Task: estimate the HSE06 result for Ba2ZnO3 (P-3m1, trigonal).
Answer: calculated smallest direct gap 3.754 eV and mh* (harmonic average over directions) 0.918 m_e